Task: estimate the r²SCAN+D3(BJ) result for Se5 Te1 Ti3 in P3m1.
Answer: density ρ 5.422 g/cm3, average nearest-neighbour interatomic distance 2.569 Å, lattice constant a 3.567 Å, c 18.51 Å and avg. NN distance at the Ti site (6 neighbors) 2.584 Å

Q: What does PBE give for ordered Cd0.2Hg0.8Se in I-4m2?
A: The density ρ is 7.112 g/cm3, the average nearest-neighbour interatomic distance is 2.705 Å, the lattice constant a is 4.430 Å, the c is 31.17 Å and the avg. NN distance at the Se site (4 neighbors) is 2.708 Å.

Task: estimate the PBE result for β-quartz germanium dioxide in P6_222.
Answer: density ρ 3.476 g/cm3, average nearest-neighbour interatomic distance 1.743 Å, lattice constant a 5.407 Å, c 5.922 Å and avg. NN distance at the Ge site (4 neighbors) 1.743 Å
When GeO2 (tetragonal, P42/mnm) is measured, the density is 6.239 g/cm³ (298 K).

Q: What does PBE give for Ag1 K5 Se3 in P-62m?
A: The density ρ is 2.635 g/cm3, the average nearest-neighbour interatomic distance is 3.011 Å, the lattice constant a is 8.960 Å, the c is 4.898 Å and the average distance from the K site to its first coordination shell is 3.397 Å.

Task: estimate the r²SCAN+rVV10 result for GaAlNP in R3m.
Answer: density ρ 3.817 g/cm3, average nearest-neighbour interatomic distance 2.029 Å, lattice constant a 3.508 Å, c 17.35 Å and average distance from the P site to its first coordination shell 2.258 Å

Task: estimate the PBEsol result for Hf1 O6 Pb2 Zr1 in P4/mmm.
Answer: density ρ 9.194 g/cm3, average nearest-neighbour interatomic distance 2.233 Å, lattice constant a 4.130 Å, c 8.261 Å and avg. NN distance at the Zr site (6 neighbors) 2.068 Å

Task: estimate the PBEsol result for Ga1 Lu1 O3 in Imm2.
Answer: density ρ 8.848 g/cm3, average nearest-neighbour interatomic distance 1.991 Å, lattice constant a 3.201 Å, b-axis length 11.12 Å, c 6.173 Å and average distance from the Lu site to its first coordination shell 2.227 Å
Measurements on Ga1 Lu1 O3 (phase not stated) find a density of 8.8 g/cm³.

Task: estimate the PBEsol result for ordered Sn0.5Ge0.5As in I-42d.
Answer: density ρ 5.914 g/cm3, average nearest-neighbour interatomic distance 2.557 Å, lattice constant a 6.917 Å, c 8.009 Å and avg. NN distance at the As site (2 neighbors) 2.463 Å

Task: estimate the PBEsol result for Ba2 O6 Pb1 Ru1 in P4/mmm.
Answer: density ρ 7.761 g/cm3, average nearest-neighbour interatomic distance 2.189 Å, lattice constant a 4.163 Å, c 8.384 Å and avg. NN distance at the Ru site (6 neighbors) 2.026 Å

Task: estimate the PBEsol result for Ni1 Pd2 Pt1 Si4 in Pm.
Answer: density ρ 8.603 g/cm3, average nearest-neighbour interatomic distance 2.372 Å, lattice constant a 5.454 Å, b-axis length 3.471 Å, c 5.903 Å and conventional unit cell angle β 90.26 °

Q: What does PBE give for N2 Ta1 V1 in P-3m1?
A: The density ρ is 10.91 g/cm3, the average nearest-neighbour interatomic distance is 2.135 Å, the lattice constant a is 2.858 Å, the c is 5.593 Å and the avg. NN distance at the V site (6 neighbors) is 2.106 Å.

Q: What does PBE give for Ba2 La1 Nb1 O6 in Fm-3m?
A: The density ρ is 5.981 g/cm3, the average nearest-neighbour interatomic distance is 2.259 Å, the lattice constant a is 8.746 Å and the avg. NN distance at the La site (6 neighbors) is 2.370 Å.
In the lab, Ba2 La1 Nb1 O6 (Fm-3m) shows a = 8.592 Å (cubic).

Task: estimate the PBE+D3(BJ) result for Mg1 O4 Sn3 in Amm2.
Answer: density ρ 5.328 g/cm3, average nearest-neighbour interatomic distance 2.111 Å, lattice constant a 3.906 Å, b-axis length 7.546 Å, c 9.398 Å and avg. NN distance at the Mg site (4 neighbors) 2.008 Å

Task: estimate the r2SCAN result for Cu5 Mo2 Ti3 in P3m1.
Answer: density ρ 7.662 g/cm3, average nearest-neighbour interatomic distance 2.631 Å, lattice constant a 2.702 Å, c 22.38 Å and avg. NN distance at the Mo site (12 neighbors) 2.826 Å

Task: estimate the r2SCAN result for K1 O6 Sc1 Sn2 in Pmm2.
Answer: density ρ 5.096 g/cm3, average nearest-neighbour interatomic distance 2.076 Å, lattice constant a 3.419 Å, b-axis length 7.742 Å, c 5.140 Å and avg. NN distance at the Sn site (5 neighbors) 2.014 Å

Q: What does PBEsol give for Al1 Fe1 Hf1 Zr1 in F-43m?
A: The density ρ is 8.921 g/cm3, the average nearest-neighbour interatomic distance is 2.773 Å, the lattice constant a is 6.403 Å and the avg. NN distance at the Fe site (8 neighbors) is 2.773 Å.

Task: estimate the PBEsol result for Ba2 O6 Sn1 Ti1 in Fm-3m (+2.4% biaxial strain in the (001) plane).
Answer: density ρ 6.514 g/cm3, average nearest-neighbour interatomic distance 2.169 Å, shortest O–X distance (X in the first shell) 1.938 Å, longest center-to-vertex distance in the O coordination polyhedron 2.124 Å and strain component in the direction normal to (001) -1.487 %

Q: What does PBEsol give for Bi2 In1 O6 Ti1 in Amm2?
A: The density ρ is 7.862 g/cm3, the average nearest-neighbour interatomic distance is 1.987 Å, the lattice constant a is 7.826 Å, the b-axis length is 5.885 Å, the c is 6.205 Å and the avg. NN distance at the In site (6 neighbors) is 2.165 Å.

Task: estimate the PBEsol result for Hf2TiSiO8 in I-4m2.
Answer: density ρ 6.762 g/cm3, average nearest-neighbour interatomic distance 1.786 Å, lattice constant a 6.687 Å, c 6.162 Å and avg. NN distance at the Ti site (4 neighbors) 1.789 Å

Task: estimate the PBE+D3(BJ) result for Nb1 S2 Se2 Ta1 in P-6m2.
Answer: density ρ 6.865 g/cm3, average nearest-neighbour interatomic distance 2.532 Å, lattice constant a 3.363 Å, c 12.24 Å and avg. NN distance at the Nb site (6 neighbors) 2.479 Å

Task: estimate the PBEsol result for InNiBr3 in Pnma.
Answer: density ρ 5.574 g/cm3, average nearest-neighbour interatomic distance 2.626 Å, lattice constant a 9.138 Å, b-axis length 3.745 Å, c 14.39 Å and avg. NN distance at the Ni site (6 neighbors) 2.518 Å

Q: What does r2SCAN give for Al1 Bi1 O6 Sc2 in R3?
A: The density ρ is 6.047 g/cm3, the average nearest-neighbour interatomic distance is 2.007 Å, the lattice constant a is 5.403 Å, the c is 13.75 Å and the avg. NN distance at the Bi site (6 neighbors) is 2.390 Å.

Task: estimate the PBE result for sulfur in P3_121.
Answer: density ρ 1.647 g/cm3, average nearest-neighbour interatomic distance 2.081 Å, c 4.422 Å and avg. NN distance at the S site (2 neighbors) 2.081 Å
Experimentally, S (S8 molecular solid, Fddd) has a density of 2.07 g/cm³ (298 K).

Q: What does PBE+D3(BJ) give for Sb2 Te5 Zn2 in P-3m1?
A: The density ρ is 6.862 g/cm3, the average nearest-neighbour interatomic distance is 2.902 Å, the lattice constant a is 4.151 Å, the c is 16.41 Å and the avg. NN distance at the Zn site (6 neighbors) is 2.858 Å.